First-principles data

When a neutral O vacancy in Ni2GeO4 (Fd-3m) is calculated with r²SCAN+U, the energy of a vacancy of the most electronegative element is 4.36 eV and the change of the net moment by a vacancy is 0.00 μB.

We ran r2SCAN on a neutral carbon vacancy (VC) in monoclinic Ti5ZrC3 (C2/m) and found that its energy of a vacancy of the most electronegative element is 2.31 eV and its change of the net moment by a vacancy is 0.00 μB.

When a neutral tungsten vacancy (VW) in rhombohedral Rh9WTi2 (R3m) is calculated with r2SCAN, the energy of a vacancy of the most electronegative element is 3.32 eV and the change of the net moment by a vacancy is 0.00 μB.

We ran r2SCAN on a neutral oxygen vacancy (VO) in triclinic Ru7Ba2O18 (P-1) and found that its energy of a vacancy of the most electronegative element is 3.06 eV and its change of the net moment by a vacancy is 0.01 μB.

We ran r2SCAN on a neutral oxygen vacancy (VO) in rhombohedral HgCaO2 (R-3m) and found that its energy of a vacancy of the most electronegative element is 2.62 eV and its change of the net moment by a vacancy is 0.00 μB.